DFT results

Task: estimate the DD-PBE0 on HSE06 geometries result for Mo at the Zr position (MoZr) in baddeleyite (ZrO2) (charge -1, spin 3/2, about C1 symmetry, nucleus: Mo with 6 O at 2.03 to 2.25 Å, part of the defect and with the most spin) (remark: not checked against measurements).
Answer: ⁹⁵Mo quadrupolar coupling constant C_Q -1.14 MHz